First-principles data

Formula & Case & Method & Remark & Surface energy γ (mean of both faces) [J/m2] & Energy measured from that of the bulk P21/c monoclinic structure [meV per cation] & Vacuum level of the positively polarized surface relative to the negatively polarized surface [eV] \\
\hline
vacuum-separated Hf0.5Zr0.5O2 (100) slab containing 6 cation planes and constructed from the non-centrosymmetric orthorhombic structure (space group Pca2_1) & clean slab, c as the polar axis, Hf layers alternating with Zr layers & PBEsol on r²SCAN+rVV10 geometries & not checked against measurements; it may have no barrier to the lower form; only metastable & 1.54 & 464.7 & -0.18 \\